- SrAuAg in P-6m2, (11-20) surface, 7.1 Å film: DFT-r2SCAN electron work function 3.41 eV